Computed values

We ran LAK on r²SCAN geometries on an O atom (bonded to 3 Ga at 1.85 to 1.91 Å) (the higher in coupling of 2 such) in amorphous oxide of In and Ga in the atomic ratio 1:5 (non-defective cell, melt-quench realization 5) (remark: such values missed their lab check; a learned potential made the glass) and found that its ¹⁷O NMR quadrupolar coupling parameter C_Q is 5.88 MHz.
When the surface reaction CH2CH* → C2H2* + H* over ZrSi2(021), Si-terminated, axes c < a < b is calculated with RPBE//rev-vdW-DF2 (remark: not checked against measurements), the ΔE_r (each adsorbed species calculated separately) is 0.15 eV.
When interstitial-type Ga defect near the boundary of non-crystalline Al2O3 on non-crystalline InGaZn4O7 (distance to interface 2 = 4.6 Å, in a-Al2O3, CN(O) = 4 at q = +3, CN(O) = 1 at q = +1) is calculated with HSE06 (remark: one site in one model; shallow levels aren't counted; includes a wider rearrangement of the stack; the defect moves or rebonds away from this site; its depth differs with its charge), the only stable charge state within the gap of amorphous InGaZn4O7 is 3 e.
We ran RPBE//rev-vdW-DF2 on CH3Br_ad → CH3_ad + Br_ad on the (010) facet of ScSi terminated by both Sc and Si (axis lengths c < a < b) (remark: not checked against measurements) and found that its ΔE_r (each adsorbed species calculated separately) is -2.56 eV.